Calculated properties

formula; system; method; remark; ΔE(triplet → singlet) [kJ mol⁻¹]
gaseous Ni((CH3)3CNH)(acac); acac: acetylacetonate; PBE0-D3(BJ)//ωB97X-D3(BJ); the singlet is spin-contaminated, so the true gap may be twice this; 30.9
gaseous V(CH3NCH2)(N(CH3)2)3; -; PBE0-D3(BJ)//ωB97X-D3(BJ); a ground state's spin is unsure; 7.2
gaseous Mo(CH3N(CH3)NH)Br3; -; PBE0-D3(BJ)//ωB97X-D3(BJ); the singlet is spin-contaminated, so the true gap may be twice this; 33.8
gaseous Mo(OOH)Br3; -; r²SCAN-D4//ωB97X-D3(BJ); the singlet is spin-contaminated, so the true gap may be twice this; 38.6